Calculations on the (111) surface of Li2O (Fm-3m) (7.9 Å film) with MS2 (remark: doubtful: it includes the strain energy of another functional's geometry) yield a surface energy of 0.60 J/m2. Calculations on Cs₂O (112̄0) (No. 166) (10.7-Å-thick slab) with DFT (LDA) yield a calculated energy band gap of 1.11 eV. In experiments on Cs2O (R-3m), the band gap is 2.0 eV (n-type). Calculations on Sr₃CaAl₆O₁₃ (No. 160) with DFT-PBEsol yield a Ca₄Al₆O₁₃–Sr₄Al₆O₁₃ mixing energy (I4̄3m endmembers as reference) of 2.799 meV/atom. With DFT-PBE, we obtain for PtNiGeSi (100) (No. 31) (5.2-Å-thick slab) a DOS near E_F (about ±0.2 eV) of 0.460 states/eV per atom. With DFT (LDA), we obtain for MnSbSe2I (C2/m) a magnetic moment per atom of 1.00 μB per atom. Calculations on a neutral carbon vacancy defect (site 3 of 3) in ZrTa₅C₆ (No. 164) (pure-element reservoirs, 36-atom supercell) with DFT-PBE (remark: doubtful) yield a formation energy E_f of 0.13 eV. With DFT-r2SCAN, we obtain for ordered ZnS₀.₄Te₀.₆ (No. 160) a hole effective mass (harmonic mean over directions) of 0.278 m₀. With DFT-PBEsol, we obtain for wolframite InTaO₄ (No. 13) a bulk modulus B_0 of 181 GPa. In experiments on it, the bulk modulus is 179 GPa (wolframite). Calculations on PbSi₄Ge₅ (No. 8) with DFT-PBEsol yield a DOS near E_F (about ±0.4 eV) of 0.137 states/eV per atom. With DFT-PBEsol, we obtain for AgAu₂ (010) (No. 71) (10.2-Å-thick slab) a calculated energy band gap of 0.00 eV. Calculations on ordered Ba₀.₁Sr₀.₁Ca₀.₈ (110) (No. 83) (6.2-Å-thick slab) with DFT (LDA) yield a WF of 1.59 eV. With DFT-r2SCAN, we obtain for an oxygen-for-nitrogen substitution (site 2 of 4) in Si₂GeN₄ (No. 11) (substitution level 1/16) a net spin magnetisation per cell of 1 μ_B and a maximum site-projected spin moment of 0.344 μ_B. With PET-MAD-S 1.6+D3(BJ) (machine-learned potential), we obtain for Al₆P₄SbAs (No. 8) an average volume per atom of 21.9 Å^3/atom. With LDA+U, we obtain for ordered SrZr₀.₅Ti₀.₅O₃ (100) (No. 87) (11.2-Å-thick slab) (remark: doubtful: it includes the strain energy of another functional's geometry) a surface energy of 1.50 J/m2. Calculations on CrB-type NiB with DFT-PBE yield a DOS near E_F (about ±0.4 eV) of 0.333 states/eV per atom. Calculations on WSiC₂ (No. 160) with DFT-PBE yield a c13 of 115.5 GPa, a c33 of 437.5 GPa, a c44 of 82.65 GPa, a Poisson's ratio (Hill) of 0.277, a polycrystalline P-wave velocity of 6.710 km s⁻¹ and a speed of sound (shear waves, polycrystal) of 3.726 km s⁻¹.